Computed values

Br_i at the GaAs/Ge(110) heterointerface, 1.46×10¹⁴ per cm² / r2SCAN (remark: another sort of site lies lower) / ΔE_seg (bulk Ge → interface) -0.33 eV
Ge in place of Si at the interface of SiO2 on Si(110), abrupt model, 0.8×10¹⁴ per cm² / r2SCAN (remark: an idealized interface; this method failed its lab check) / ΔE_seg (bulk Si → interface) -0.05 eV / ΔV_dopant (electron energy, SiO2 − Si) -0.02 eV
H interstitial at the Si(001)/SiO2 interface, dimer-containing model, 1.69×10¹⁴ per cm² / HSE06 (remark: an idealized interface; this method failed its lab check) / ΔE_seg (bulk Si → interface) -0.84 eV / ΔV_dopant (electron energy, SiO2 − Si) -0.16 eV
H_i at the Al0.25Ga0.75N/GaN(0001) heterointerface, 2.85×10¹⁴ per cm² / HSE06 / impurity segregation energy (interface minus bulk GaN) 0.00 eV / impurity segregation energy (interface minus bulk Al0.25Ga0.75N) 0.02 eV / partition energy in Al0.25Ga0.75N relative to GaN -0.01 eV / band offset shift (Al0.25Ga0.75N − GaN) -0.09 eV
Se_Si substitutional impurity at the Er3Si5(11-21)∥Si(001) interface, 0.42×10¹⁴ per cm² / r2SCAN (remark: another sort of site lies lower; an idealized interface; this method failed its lab check) / ΔE_seg (bulk Si → interface) -2.67 eV / impurity segregation energy (interface minus bulk Er3Si5) -0.30 eV / change in n-type Schottky barrier height (doped − undoped) -0.07 eV
interfacial Sb_Ge or Sb_Si defect in the Si0.75Ge0.25/Si(110) heterostructure, 1.19×10¹⁴ per cm² / HSE06 (remark: the alloy is an ordered stand-in) / ΔE_seg (bulk Si → interface) -0.01 eV / impurity segregation energy (interface minus bulk Si0.75Ge0.25) 0.00 eV / partition energy in Si0.75Ge0.25 relative to Si -0.01 eV
Zn substituting for Ge or Si at the Ge/Si(110) heterointerface, 1.59×10¹⁴ per cm² / HSE06 / ΔE_seg (bulk Si → interface) -0.92 eV / ΔE_seg (bulk Ge → interface) 0.10 eV / partitioning energy (bulk Ge minus bulk Si) -1.02 eV
Cl_i at the NiSi0.5Ge0.5(010)/Si0.5Ge0.5(001) interface, 0.81×10¹⁴ per cm² / r2SCAN (remark: an idealized interface; this method failed its lab check) / impurity segregation energy (interface minus bulk Si0.5Ge0.5) -1.45 eV / impurity segregation energy (interface minus bulk NiSi0.5Ge0.5) -2.89 eV / change in n-type Schottky barrier height (doped − undoped) -0.08 eV
Zr substituting for Ga at the Pt(110)/β-Ga2O3(100) interface, 1.89×10¹⁴ per cm² / r2SCAN (remark: the reference site may not be converged; a lone dopant may differ; an idealized interface; this method failed its lab check on Si and Ge) / segregation energy from bulk β-Ga2O3 -1.64 eV
TiN(001)/Si(001) interface with Te substituted for Si, 0.67×10¹⁴ per cm² / r2SCAN (remark: the reference site may not be converged; an idealized interface; this method failed its lab check) / ΔE_seg (bulk Si → interface) -2.61 eV
Co_Ni at the B-type NiSi2(111)/Si(111) interface, 0.49×10¹⁴ per cm² / r2SCAN (remark: an idealized interface; this method failed its lab check) / impurity segregation energy (interface minus bulk NiSi2) 0.73 eV
B_Ge substitutional impurity at the NiGe(101)∥Ge(111) interface, 1.79×10¹⁴ per cm² / HSE06 (remark: an idealized interface; the same calculation in r2SCAN failed its lab check) / ΔE_seg (bulk Ge → interface) -0.56 eV / impurity segregation energy (interface minus bulk NiGe) -0.81 eV / partition energy in NiGe relative to Ge 0.25 eV
H as an interstitial at the interface of TiSi(101) on Si(001), 1.69×10¹⁴ per cm² / HSE06 (remark: an idealized interface; the same calculation in r2SCAN failed its lab check) / ΔE_seg (bulk Si → interface) -1.56 eV / impurity segregation energy (interface minus bulk TiSi) 0.00 eV / partition energy in TiSi relative to Si -1.57 eV / change in n-type Schottky barrier height (doped − undoped) -0.05 eV
O as an interstitial at the interface of ScSi(010) on Si(001), 1.69×10¹⁴ per cm² / HSE06 (remark: an idealized interface; the same calculation in r2SCAN failed its lab check) / ΔE_seg (bulk Si → interface) -1.23 eV / impurity segregation energy (interface minus bulk ScSi) -0.09 eV / partition energy in ScSi relative to Si -1.14 eV
Y_Ni substitutional defect at the NiSi0.5Ge0.5(10-1)/Si0.5Ge0.5(111) heterointerface, 1.88×10¹⁴ per cm² / r2SCAN (remark: another sort of site lies lower; a lone dopant may differ; an idealized interface; this method failed its lab check) / impurity segregation energy (interface minus bulk NiSi0.5Ge0.5) -2.05 eV / change in n-type Schottky barrier height (doped − undoped) -0.10 eV
Sn in place of Ge at the interface of NiGe(212) on Ge(001), 0.78×10¹⁴ per cm² / r2SCAN (remark: the contact is strongly strained; an idealized interface; this method failed its lab check) / ΔE_seg (bulk Ge → interface) -0.37 eV / impurity segregation energy (interface minus bulk NiGe) -0.42 eV
Pt2Si(001)/Si(001) interface with As substituted for Si, 1.69×10¹⁴ per cm² / r2SCAN (remark: the contact is strongly strained; an idealized interface; this method failed its lab check) / ΔE_seg (bulk Si → interface) -0.23 eV / impurity segregation energy (interface minus bulk Pt2Si) -1.57 eV / partition energy in Pt2Si relative to Si 1.34 eV
In in place of Si at the interface of MoSi2(110) on Si(111), 0.49×10¹⁴ per cm² / r2SCAN (remark: the contact is strongly strained; an idealized interface; this method failed its lab check) / ΔE_seg (bulk Si → interface) -1.24 eV / impurity segregation energy (interface minus bulk MoSi2) -2.38 eV
As in place of Si at the interface of NiSi2(111) on Si(111), type B, 0.49×10¹⁴ per cm² / r2SCAN (remark: an idealized interface; this method failed its lab check) / ΔE_seg (bulk Si → interface) -0.45 eV / impurity segregation energy (interface minus bulk NiSi2) -1.10 eV / change in n-type Schottky barrier height (doped − undoped) -0.14 eV
Bi in place of Si at the interface of NiSi(101) on Si(111), 1.95×10¹⁴ per cm² / HSE06 (remark: an idealized interface; the same calculation in r2SCAN failed its lab check) / ΔE_seg (bulk Si → interface) -1.12 eV / impurity segregation energy (interface minus bulk NiSi) -1.67 eV / partition energy in NiSi relative to Si 0.54 eV / change in n-type Schottky barrier height (doped − undoped) 0.03 eV
Sb in place of Si at the interface of Sc3Si5(11-20) on Si(001), 0.56×10¹⁴ per cm² / r2SCAN (remark: an idealized interface; this method failed its lab check) / ΔE_seg (bulk Si → interface) -1.26 eV / impurity segregation energy (interface minus bulk Sc3Si5) -0.48 eV
Bi in place of Ge at the interface of NiGe(101) on Ge(111), 0.9×10¹⁴ per cm² / r2SCAN (remark: the reference site may not be converged; an idealized interface; this method failed its lab check) / ΔE_seg (bulk Ge → interface) -1.23 eV / impurity segregation energy (interface minus bulk NiGe) -1.10 eV
As_Ge substitutional impurity at the TiGe2(010)∥Ge(001) interface, 1.24×10¹⁴ per cm² / HSE06 (remark: the contact is strongly strained; the reference site may not be converged; an idealized interface; the same calculation in r2SCAN failed its lab check) / ΔE_seg (bulk Ge → interface) -1.24 eV / impurity segregation energy (interface minus bulk TiGe2) -0.27 eV / partition energy in TiGe2 relative to Ge -0.97 eV
Ni impurity on the Ti site at the interface between C54-phase TiSi2(311) and Si(111), 0.43×10¹⁴ per cm² / r2SCAN (remark: another sort of site lies lower; the contact is strongly strained; an idealized interface; this method failed its lab check) / dopant energy at the interface minus that in bulk C54-TiSi2 -1.51 eV